Calculated properties

MACE-MPA-0 (machine-learned potential) run on Au6Cu5 in No. 71, (0 0 1) surface, 11.8 Å thick film finished: surface energy σ = 0.9 J/m^2
HISS run on In3GaN2As2 in No. 8, (0 1 0) surface, 7.7 Å thick film (remark: doubtful: it includes the strain energy of another functional's geometry) finished: surface energy σ = 0.6 J/m^2
PET-OMat-S (machine-learned potential) run on alpha-Rb2Te in Pnma, (001) surface, 10.9 Å film finished: surface energy σ = 0.2 J/m^2
HISS run on CuFe2S3 in No. 62, (0 1 0) surface, 14.4 Å thick film (remark: doubtful: it includes the strain energy of another functional's geometry) finished: surface energy σ = 0.1 J/m^2
SOGGA run on Al2GeSe in No. 122, (1 1 0) surface, 4.1 Å thick film (remark: doubtful: it includes the strain energy of another functional's geometry) finished: surface energy σ = 0.6 J/m^2
DFT-PBEsol run on MgTi2C in R3m, (11-20) surface, 7.7 Å film finished: surface energy σ = 2.2 J/m^2
HISS run on ScAu2Zn in No. 225, (1 1 0) surface, 9.2 Å thick film (remark: doubtful: it includes the strain energy of another functional's geometry) finished: surface energy σ = 1.2 J/m^2
PET-OMAD-S (machine-learned potential) run on ZnGaAsS in R3m, (11-20) surface, 5.9 Å film finished: surface energy σ = 0.6 J/m^2